Calculated properties

When Eu5Si3 [I4/mcm] is calculated with r2SCAN, the N(E_F) is 0.91 per eV per atom.
We ran r2SCAN on ZrCuAs2 [I4/mmm] and found that its N(E_F) is 0.32 per eV per atom.
We ran r2SCAN on L21 AgAuZn2 and found that its N(E_F) is 0.23 per eV per atom.
When La2PdAl [P4/mmm] is calculated with r2SCAN, the N(E_F) is 0.49 per eV per atom.
We ran r²SCAN+rVV10 on Ba2RhPtBi4 [Amm2] and found that its N(E_F) is 0.42 per eV per atom.
When Hg4Te3S [R3m] is calculated with r²SCAN+rVV10, the N(E_F) is 0.029 per eV per atom.
When CaAc2Si2 [P4/mbm] is calculated with r2SCAN, the N(E_F) is 0.26 per eV per atom.
We ran r2SCAN on Zr2Zn [I4/mmm] and found that its N(E_F) is 0.94 per eV per atom.
When Ti6Al2N [I4/mmm] is calculated with r2SCAN, the N(E_F) is 0.87 per eV per atom.
When Y4Co3Al16 [P4/mmm] is calculated with r2SCAN, the N(E_F) is 0.21 per eV per atom.
When Mn2FePd8 [C2/m] is calculated with r2SCAN, the N(E_F) is 0.44 per eV per atom.
When CaCo2B6 [Immm] is calculated with r2SCAN, the N(E_F) is 0.20 per eV per atom.